r2SCAN+rVV10 run on monoclinic Hf0.5Zr0.5O2, space group P21/c, with Si substituted on 6.25% of the cation sublattice, εxx = εyy = +3% referred to the polar phase's (111) plane, this phase's own lowest-energy orientation, one SQS realization, Hf15Zr15Si2O64 (remark: not checked against measurements) finished: theoretical E_gap (counting any defect levels) = 4.29 eV
PBE0-D3(BJ)/SMD//B3LYP-D4 run on silicon–hydrogen bond cleavage in Si(OH)F2-H by HF under aqueous conditions, associative attack at 1 molar etchant, with 3 more water molecules included explicitly (remark: this method missed its lab check) finished: Gibbs free energy barrier at 25 °C (largest rise from the reactants or any preceding minimum) = 57.2 kJ mol⁻¹, log10 of the reaction rate per bond in 1/s from the Eyring equation at 25 °C with 1 M etchant = 2.8
r2SCAN run on α-gallium oxide [R-3c], chromium in an interstitial position finished: Bader charge of the Cr atom in charge state +6 = 2.24 e, Bader charge of the Cr atom in charge state +5 = 2.16 e, Bader charge of the Cr atom in charge state +4 = 2.04 e, Bader charge of the Cr atom in charge state +3 = 1.77 e, Bader charge of the Cr atom in charge state +2 = 1.42 e
ωB97M-V//ωB97X-D3(BJ) run on the gas-phase dissociation AlBr⁺ → Al + Br⁺ (remark: not checked against measurements) finished: ΔE of dissociation at 0 K = 7.15 eV
r2SCAN with semicore states run on amorphous 1:3:2 indium-gallium-zinc oxide, O atom (bonded to 2 Ga and 1 Zn at 1.79 to 2.24 Å), quenched structure 3, no defects (remark: such values missed their lab check; a learned potential made the glass; the sign means little, as η is near 1) finished: nuclear quadrupole coupling constant C_Q of ¹⁷O = -5.57 MHz
transition-state theory on r2SCAN+rVV10 run on bare Pt(111), reaction Hf(MeCp)2Me2 → Hf(MeCp)Me2* + MeCp* (Hf(MeCp)2Me2 = dimethylbis(methylcyclopentadienyl)hafnium), 1.07 nm² cell, gas at 10 Pa (remark: this method missed its lab check on sticking probabilities; a higher saddle may lie on the way; a lower, reacted state exists; crowded by its periodic images; its electronic state is in doubt; the saddle may be that of another motion) finished: Arrhenius activation energy of the surface reaction starting from the adsorbed state at 250 °C = 0.03 eV, log10(A / s⁻¹) for the reaction from the adsorbed state at 250 °C = 12.5, log10 of the forward rate constant from the adsorbed state (s⁻¹) at 250 °C = 12.2, base-10 logarithm of the reverse rate coefficient in s⁻¹ at 250 °C = -5.8, log10 of the reaction probability at 250 °C = 0.0
B2GP-PLYP-D3(BJ)//ωB97X-D3(BJ) run on gaseous OsF4, name: osmium tetrafluoride (remark: the singlet is spin-contaminated, so the true gap may differ much; a ground state's spin is unsure) finished: electronic energy difference (singlet minus quintet) = 0.54 eV
PBEsol ΔSCF on r2SCAN geometries run on beta-silicon nitride, boron-on-silicon substitution, charge -1, atom: N with 1 B at 1.62 Å and 2 Si at 1.72 Å, 1.6 Å from the defect (remark: such values missed their lab check) finished: nitrogen 1s core-electron binding energy minus its value at the same site in the defect-free lattice = -0.97 eV, N 1s core-level binding energy shift relative to the average over N sites in the perfect crystal = -0.88 eV
rev-vdW-DF2 run on atomic Si on the Al/Co-terminated CoAl(110) surface, 1.5 Si atoms/nm², most stable site (remark: metastable, as a structure with a displaced host atom lies lower) finished: Si height above the topmost atoms of the clean surface = 1.58 Å, d_min(Si–Co) = 2.21 Å, d_min(Si–Al) = 2.66 Å, Si Bader charge = 0.04 e
rev-vdW-DF2 on r2SCAN+rVV10 geometries run on densified glassy SiO2, one He atom, bottleneck geometry for a single cell: centre to nearest atom of the empty glass 1.85 Å, ring composition 6 Si and 6 O, shortest guest–glass separation He···O 2.13 Å (remark: not checked against measurements; the glass is a bond-switching model) finished: gas permeation barrier, taken as the maximum insertion energy along the easiest path through the glass with respect to the free gas = 0.77 eV, migration energy Em (deepest site to the peak of the lowest-barrier path across the glass) = 0.75 eV
HSE06 run on O_i in a TaN(001)/a-SiO2/TaN(001) stack with 4.0 extra O atoms/nm², 2.1 Å from the outermost atomic plane of the electrode at interface 2, 8.0×10¹³ cm⁻² (remark: one site in one model) finished: change in the electrode's Bader electron count caused by the defect = -0.82, net Bader charge of the O atom = -0.96 e
PW6B95-D3(BJ)//ωB97X-D3(BJ) run on gas-phase formation of SiH2IOCH3 and HI from SiH2I2 and CH3OH by protonolysis (remark: the same calculation in ωB97M-V missed its lab check on activation energies; a lower saddle may exist) finished: singlet TS enthalpy relative to isolated reactants (T = 298 K) = 46.6 kJ mol⁻¹
HSE06 ΔSCF run on SiO2 on (001) silicon (model 3), Si atom (bonded to 1 F at 1.61 Å and 3 Si at 2.33 to 2.35 Å; bonded to the added F; 1.0 Å into the Si from the interface) at a Si dangling bond (backed by three Si, a model of the Pb1 centre) with added F (charge 0; 0.2 Å into the Si from the interface) in a stack (remark: atoms' shifts narrowly missed their lab check; one small model of the interface; the frozen core made Si's shifts 12% too large in test molecules) finished: Si 2p CLS vs. the average BE inside defect-free Si = 1.07 eV
ωB97M-V/SMD//B3LYP-D4 with no outer waters run on [CeF2(H2O)6]2+ cation in aqueous media, dodecahedral, S = 0 finished: WBI(Ce–F) = 1.02, smallest Ce–O(water) Wiberg bond index (WBI) = 0.35, WBI_max(Ce–OH₂) = 0.38
ωB97M-V//r2SCAN+rVV10 run on MgCl2(10-14), ligand transfer Cl* + Al(CH3)3 → CH3* + AlCl(CH3)2, which hands CH3 to a top Mg atom (originally bonded to 5 Cl), 1.56 nm² cell (remark: not checked against measurements) finished: binding energy of the reactant on the surface before reaction (negative if bound) = -1.16 eV, net reaction energy including product desorption, relative to the separated reactants = 0.89 eV
r2SCAN molecular dynamics run on rearranged form of bare monoclinic HfO2(001), recoil ejection of O from the surface, kick along the outward normal to the O atom, which has 2 O-Hf bonds to the surface and is outermost, 1.06 nm² cell at 0 K, one trajectory after a recoil of 10.43 eV finished: net potential-energy increase ΔEp after 4.94 fs = 1.87 eV, net potential-energy increase ΔEp after 10.77 fs = 5.14 eV, net potential-energy increase ΔEp after 17.06 fs = 7.15 eV, net potential-energy increase ΔEp after 26.51 fs = 8.22 eV, net potential-energy increase ΔEp after 38.19 fs = 8.90 eV, net potential-energy increase ΔEp after 52.41 fs = 9.35 eV